KCuPu2Te4 (space group Cmcm) / r²SCAN+rVV10 / V_zz at the K nucleus: 0.52 ×10²¹ V/m² / EFG asymmetry parameter η at the K site: 0.31 / absolute value of eQV_zz/h at the potassium nucleus: 0.754 MHz / highest nuclear quadrupole resonance frequency of potassium: 0.383 MHz / V_zz at the Cu nucleus: 1.82 ×10²¹ V/m² / EFG asymmetry parameter η at the Cu site: 0.92